First-principles data

r2SCAN-D4/SMD//B3LYP-D4 run on the aqueous reaction H3PO4 + Sc(OH)2(OScF2(H2O))(H2O) → ScF2(OP(O)(OH)2)(H2O) + Sc(OH)3(H2O), undissociated molecules at 1 mol/L in pure water, no explicit solvent (remark: checked against only a few measurements) finished: free energy of reaction ΔGr (T = 25 °C) = -7.9 kJ mol⁻¹
r2SCAN-D4/SMD//B3LYP-D4 run on aqueous transformation of the reactants H₂O and Al(OH)₂(NHAlCl₂(H₂O))(H₂O) into the products Al(OH)₂(NH₂)(H₂O) and AlCl₂(OH)(H₂O), 1 M in pure H2O, no dissociation, no explicit solvent waters (remark: checked against only a few measurements) finished: free energy of reaction ΔGr (T = 25 °C) = -25.6 kJ mol⁻¹
DLPNO-CCSD(T)/CBS//B3LYP-D4 plus ωB97M-V/SMD solvation run on reaction Si(CH₃)₃(OSi(OH)₃) + HF → Si(OH)(CH₃)₃ + SiF(OH)₃ in aqueous solution, 1 M in pure H2O, no dissociation, no explicit solvent waters (remark: checked against only a few measurements; the continuum hydrates HF too weakly) finished: free energy of reaction ΔGr (T = 25 °C) = -28.3 kJ mol⁻¹
DLPNO-CCSD(T)/CBS//B3LYP-D4 plus ωB97M-V/SMD solvation run on process HOCl + GeH₂(OH)(GeH₃) → HCl + GeH₂(OH)(OGeH₃) in the aqueous phase, 1 M in pure H2O, no dissociation, no explicit solvent waters (remark: checked against only a few measurements) finished: free energy of reaction ΔGr (T = 25 °C) = -287.5 kJ mol⁻¹
PBE0-D3(BJ)/SMD//B3LYP-D4 run on the aqueous reaction HCl + Zn(OH)(SeH)(H2O)2 → ZnCl(OH)(H2O)2 + SeH2, undissociated molecules at 1 mol/L in pure water, no explicit solvent (remark: checked against only a few measurements) finished: free energy of reaction ΔGr (T = 25 °C) = -38.8 kJ mol⁻¹
ωB97M-V/SMD//B3LYP-D4 run on the aqueous reaction HOCl + GeH(SiH3)3 → HCl + Ge(OH)(SiH3)3, undissociated molecules at 1 mol/L in pure water, no explicit solvent (remark: checked against only a few measurements) finished: free energy of reaction ΔGr (T = 25 °C) = -255.5 kJ mol⁻¹, electronic energy of reaction = -261.8 kJ mol⁻¹
r2SCAN-D4/SMD//B3LYP-D4 run on process HF + Si(OH)(GeH₃)₃ → SiF(GeH₃)₃ + H₂O in the aqueous phase, 1 M in pure H2O, no dissociation, no explicit solvent waters (remark: checked against only a few measurements; the continuum hydrates HF too weakly) finished: free energy of reaction ΔGr (T = 25 °C) = -32.4 kJ mol⁻¹
r2SCAN-D4/SMD//B3LYP-D4 run on transformation of Mo(O)₂(OH)(NHMo(O)₂(OH)) into Mo(O)₂(OH)(NH₂) and Mo(O)₂(OH)(OOH) by reaction with H₂O₂ under aqueous conditions, 1 M in pure H2O, no dissociation, no explicit solvent waters (remark: checked against only a few measurements) finished: free energy of reaction ΔGr (T = 25 °C) = -62.8 kJ mol⁻¹
ωB97M-V/SMD//B3LYP-D4 run on the aqueous reaction HCl + In(OH)2(NHInF2(H2O))(H2O) → In(OH)2(NH2)(H2O) + InF2Cl(H2O), undissociated molecules at 1 mol/L in pure water, no explicit solvent (remark: checked against only a few measurements) finished: free energy of reaction ΔGr (T = 25 °C) = -70.4 kJ mol⁻¹, electronic energy of reaction = -60.1 kJ mol⁻¹
r2SCAN-D4/SMD//B3LYP-D4 run on transformation of SnF₃(OSi(OH)₃) into SnF₃(OOH) and Si(OH)₄ by reaction with H₂O₂ under aqueous conditions, 1 M in pure H2O, no dissociation, no explicit solvent waters (remark: checked against only a few measurements) finished: free energy of reaction ΔGr (T = 25 °C) = 12.1 kJ mol⁻¹
LC-ωPBE-D3(BJ)/SMD//B3LYP-D4 run on transformation of Si(OH)₃(OIn(OH)₂(H₂O)) into In(OH)₂(OOH)(H₂O) and Si(OH)₄ by reaction with H₂O₂ under aqueous conditions, 1 M in pure H2O, no dissociation, no explicit solvent waters (remark: checked against only a few measurements) finished: free energy of reaction ΔGr (T = 25 °C) = 29.1 kJ mol⁻¹
DLPNO-CCSD(T)/CBS//B3LYP-D4 plus ωB97M-V/SMD solvation run on the aqueous reaction HBr + Al(OH)2(NH2)(H2O) → NH3 + AlBr(OH)2(H2O), undissociated molecules at 1 mol/L in pure water, no explicit solvent (remark: checked against only a few measurements) finished: free energy of reaction ΔGr (T = 25 °C) = -11.2 kJ mol⁻¹
PBE0-D3(BJ)/SMD//B3LYP-D4 run on process H₂O₂ + AlCl₂(PH₂)(H₂O) → H₂O + AlCl₂(OPH₂)(H₂O) in the aqueous phase, 1 M in pure H2O, no dissociation, no explicit solvent waters (remark: checked against only a few measurements) finished: free energy of reaction ΔGr (T = 25 °C) = -387.7 kJ mol⁻¹
DLPNO-CCSD(T)/CBS//B3LYP-D4 plus ωB97M-V/SMD solvation run on aqueous reaction HF + [SiF3(OAl(OH)3)]⁻ → SiF4 + [Al(OH)4]⁻, 1 M in pure H2O, no dissociation, no explicit solvent waters (remark: checked against only a few measurements; the continuum hydrates HF too weakly; continuum solvation is poor at so high a charge) finished: free energy of reaction ΔGr (T = 25 °C) = 28.3 kJ mol⁻¹
DLPNO-CCSD(T)/CBS//B3LYP-D4 plus ωB97M-V/SMD solvation run on the aqueous reaction H2O2 + SiF(OH)3 → H2O + SiF(OH)2(OOH), undissociated molecules at 1 mol/L in pure water, no explicit solvent (remark: checked against only a few measurements) finished: free energy of reaction ΔGr (T = 25 °C) = 29.1 kJ mol⁻¹